DFT results

crystal & symmetry & case & functional & remark & electrical resistivity at 300 K [μΩ·cm] & experimental value \\
\hline
Hf2InN & No. 160 & - & DFT (PBEsol) & - & 23.0 & - \\
TiVW2 & P4/mmm & - & DFT (PBEsol) & - & 14.9 & - \\
BaAg2InSn & No. 119 & - & DFT (PBEsol) & - & 22.4 & - \\
LaNiSi2 & No. 166 & - & DFT (PBEsol) & - & 17.9 & - \\
TiRuRh2 & No. 123 & with the lattice vectors of TiRuNi2 & DFT (r2SCAN) & - & 12.1 & - \\
ordered Ti0.75Zr0.25Ru & No. 47 & - & DFT (r2SCAN) & - & 6.3 & - \\
HfNiSi2 & P4/nmm & - & DFT (r2SCAN) & - & 22.5 & - \\
LuZr4 & No. 87 & - & DFT (r2SCAN) & doubtful & 77.0 & - \\
TiMo5 & No. 123 & - & DFT (PBEsol) & - & 5.9 & - \\
Zr2Mo3N5 & No. 187 & - & DFT (PBEsol) & - & 42.6 & - \\
ordered ScTe0.5S0.5 & No. 166 & with the lattice vectors of Y2TeS & DFT (r2SCAN) & doubtful & 178.9 & - \\
W4TiC5 & No. 38 & - & DFT (r2SCAN) & - & 66.8 & - \\
CaIrGaSi & No. 160 & - & DFT (r2SCAN) & - & 22.5 & - \\
NbPt2Zn3 & No. 123 & - & DFT (PBEsol) & - & 11.1 & - \\
ZnPd2Al4 & Cmmm & - & DFT (PBEsol) & - & 11.9 & - \\
Ca4GaP & No. 123 & - & DFT (PBEsol) & doubtful & 104.7 & - \\
NbW & Pm-3m & - & DFT (r2SCAN) & - & 4.7 & - \\
Hf2RuPd & No. 225 & - & DFT (PBEsol) & doubtful: two programs disagree under PBEsol & 23.4 & - \\
Sc2S & No. 186 & - & DFT (r2SCAN) & doubtful & 161.6 & - \\
ZrSnTe & No. 129 & - & DFT (PBEsol) & - & 31.3 & - \\
Ni2PdSn & No. 63 & - & DFT (PBEsol) & - & 11.5 & - \\
Sc2SiSe & No. 166 & - & DFT (PBEsol) & - & 22.9 & - \\
B1 TaC & - & +1.6% (110) biaxial strain, out-of-plane dimension fixed & DFT (r2SCAN) & doubtful & 25.9 & unstrained TaC (fcc, Fm-3m): resistivity = 30 μΩ cm (293 K) \\
W5Ti3 & P-4m2 & - & DFT (PBEsol) & - & 86.8 & - \\